Y2In2GaN5 (space group R-3m), -2.25% biaxial strain in the (10-10) plane
functional: HSE06
εzz (z normal to the (10-10) plane): 2.140 %

InAlN2 (space group R3m, no. 160), +1.6% isotropic strain within the (10-10) plane
functional: r2SCAN
εzz (z normal to the (10-10) plane): -1.177 %

Hg2Zn3S2Te3 (space group R3m, no. 160), -1% isotropic strain within the (10-10) plane
functional: r2SCAN
εzz (z normal to the (10-10) plane): 1.030 %

Ga5P2As2Sb (space group R3m, no. 160), -0.5% isotropic strain within the (10-10) plane
functional: r2SCAN
εzz (z normal to the (10-10) plane): 0.276 %

delafossite copper aluminum oxide (space group R-3m, no. 166), +3% isotropic strain within the (10-10) plane
functional: r2SCAN
εzz (z normal to the (10-10) plane): -1.497 %

Zn2Ga2O5 (space group R3m, no. 160), +3% isotropic strain within the (10-10) plane
functional: HSE06
εzz (z normal to the (10-10) plane): -3.043 %

Sc2SiTe (space group R-3m, no. 166), +1% isotropic strain within the (10-10) plane
functional: r2SCAN
εzz (z normal to the (10-10) plane): -0.734 %

3R-silver aluminate, -1.5% isotropic strain within the (10-10) plane
functional: r2SCAN
εzz (z normal to the (10-10) plane): 0.770 %

LaBN2 (space group R-3m, no. 166), -1.5% isotropic strain within the (10-10) plane
functional: r2SCAN
εzz (z normal to the (10-10) plane): 1.322 %

Mg2Cd3S4Se (space group R3m), +1.5% biaxial strain in the (10-10) plane
functional: HSE06
εzz (z normal to the (10-10) plane): -1.510 %

AuCrS2 (space group R-3m, no. 166), +1% isotropic strain within the (10-10) plane
functional: HSE06
εzz (z normal to the (10-10) plane): -0.906 %

SrCaS2 (space group R-3m, no. 166), +3% isotropic strain within the (10-10) plane
functional: r2SCAN
εzz (z normal to the (10-10) plane): -1.911 %

K4ZnSb2 (space group R-3m, no. 166), +2% isotropic strain within the (10-10) plane
functional: r2SCAN
εzz (z normal to the (10-10) plane): -1.041 %

Mg3Zn2Se2Te3 (space group R3m, no. 160), +1% isotropic strain within the (10-10) plane
functional: PBEsol
εzz (z normal to the (10-10) plane): -0.925 %

Pb3MgSe2Te2 (space group R3m, no. 160), +2% isotropic strain within the (10-10) plane
functional: r2SCAN
εzz (z normal to the (10-10) plane): -1.599 %

calcite calcium carbonate (space group R-3c, no. 167), +2.25% isotropic strain within the (10-10) plane
functional: r2SCAN
εzz (z normal to the (10-10) plane): -2.083 %

BeHg2ZnTe4 (space group R3m, no. 160), +1.2% isotropic strain within the (10-10) plane
functional: r2SCAN
εzz (z normal to the (10-10) plane): -1.083 %

FrLuSe2 (space group R-3m, no. 166), -0.8% isotropic strain within the (10-10) plane
functional: r2SCAN
εzz (z normal to the (10-10) plane): 0.491 %

CdZnSeTe (space group R3m, no. 160), +0.8% isotropic strain within the (10-10) plane
functional: r2SCAN
εzz (z normal to the (10-10) plane): -0.716 %

BaMgS2O8 (space group R-3, no. 148), -1.2% isotropic strain within the (10-10) plane
functional: r2SCAN
εzz (z normal to the (10-10) plane): 0.773 %

MgCd2Zn2O5 (space group R3m, no. 160), -1% isotropic strain within the (10-10) plane
functional: HSE06
εzz (z normal to the (10-10) plane): 1.151 %